YMn3Al4O12 (Im-3) / r²SCAN+rVV10 (remark: not the ground state) / net magnetization: 0.60 μB/atom
Se2 Y3 (R-3m) / DFT-PBEsol / mean density of states in a window of roughly ±0.2 eV centred on E_F: 0.934 states/eV per atom
CaAl2O4 (monocalcium aluminate) (P21/m), C on the O site (CO) (site 3 of 4), with 12.5% carbon / WC / net spin magnetisation per cell: 2 μ_B / max. atomic spin moment m_s: 0.911 μ_B
C2 Co1 Cr4 Ir3 (Cm) / DFT-PBEsol / mass per unit volume: 13.31 g/cc / average nearest-neighbor distance: 2.180 Å / lattice parameter a: 17.32 Å / b-axis length: 2.699 Å / c-axis lattice parameter: 4.652 Å / angle β between the conventional lattice vectors a and c: 95.15 °
ordered Hg0.75Zn0.25Se (I-42m) / DFT-r2SCAN / B_0: 53 GPa
BaSr2Sc2O6 (I4/mmm) / rigid-ion Morse (force field) / shear modulus (VRH average): 30.21 GPa / Hill Young's modulus E_H: 82.33 GPa / elastic stiffness c11: 148.8 GPa / elastic stiffness c12: 137.3 GPa / elastic stiffness c13: 48.62 GPa / elastic stiffness c33: 150.9 GPa
As3 Bi1 Ga4 (C2), Zn on the Ga site (ZnGa) (next to 2 As and 2 Bi), on 1 of 24 sublattice sites / DFT-r2SCAN / lattice parameter a: 8.289 Å / b-axis length: 11.80 Å / c-axis lattice parameter: 4.069 Å / doped-site bond distance d_avg, averaged over the 4 nearest neighbours: 2.529 Å / per-atom volume change ΔV/V_0: -0.370 %
Al1 Cu1 S1 Te1 (I212121), Ge on the Al site (GeAl), on 1 of 8 sublattice sites / DFT (LDA) (remark: doubtful: it includes the strain energy of another functional's geometry) / substitution energy: 1.95 eV
Al1 Ca1 Ga1 Mg5 (C2/c) / BEEF-vdW (remark: doubtful: it includes the strain energy of another functional's geometry) / excess enthalpy over a mechanical mixture of Immm CaMg5Ga2 and Immm CaMg5Al2: 7.251 meV/atom
Br4 Cl2 Pd1 Rb2 (101) surface (I4/mmm), t_film = 5.9 Å / sX-LDA (remark: doubtful: it includes the strain energy of another functional's geometry) / surface formation energy: 0.11 J m-2
ordered W1.5Mo0.5C (P2/m), neutral H interstitial (H_i), 36 atoms per supercell, pure elements as reference / DFT-HSE06 (remark: doubtful: it includes the strain energy of another functional's geometry) / defect formation enthalpy ΔH_f: 0.51 eV
K2HgGeSe4 (I-42m), (100) surface, 15.9 Å film / DFT-HSE06 / average nearest-neighbor distance: 2.651 Å / film thickness (nucleus to nucleus): 14.88 Å / smallest interatomic separation: 2.372 Å
Ca1 La2 Se4 (P2/m), Bi on the Ca site (BiCa), on 1 of 4 sublattice sites / DFT-r2SCAN (remark: doubtful) / net spin magnetisation per cell: 0.000 μ_B / max. atomic spin moment m_s: 0.000 μ_B
Sr2ZnNAs (P21/m), (100) surface, 6.5 Å film / TM (remark: doubtful: it includes the strain energy of another functional's geometry) / surface formation energy: 0.68 J m-2
Hf1 S3 Sn1 Te1 (P3m1), Se on the S site (SeS) (site 2 of 3), on 1 of 12 sublattice sites / r²SCAN+D3(BJ) (remark: doubtful) / mean density of states in a window of roughly ±0.4 eV centred on E_F: 0.223 states/eV per atom
ordered Sc3Al0.5Ga0.5O (Fmmm) / DFT-r2SCAN / aggregate shear-wave velocity V_S: 3.246 km/s / Debye temperature from elastic constants: 420.9 K